{"compound": "ZrAl3-type Pd₃In", "system": "+1% biaxial strain in the (001) plane, other dimensions held", "method": "LDA", "remark": "doubtful: the average over energy may be far from the value at the Fermi level itself, and can even change the other way", "density of states within about 0.2 eV of the Fermi level [states/eV per atom]": 0.434}
{"compound": "hexagonal Mn₂Ir₃Ge", "space_group": "P6₃/mmc", "method": "PET-OMat-S (machine-learned potential)", "remark": "not the ground state", "bulk modulus [GPa]": 196}
{"compound": "monoclinic AgFe₂SbTe₄", "space_group": "C2", "method": "HSE06", "net moment [μB per atom]": 1.00}
{"compound": "trigonal Mg₄Hg₂STe₅", "space_group": "P3m1", "system": "at 2 GPa", "method": "TM", "volume [Å³ per atom]": 24.3}